cubic diamond (carbon), point defect Zn(C), charge 0, spin 1, about C2v symmetry | PBEsol on HSE06 geometries | sum of C atomic spin populations: 1.75 electrons | sum of Zn atomic spin populations: 0.25 electrons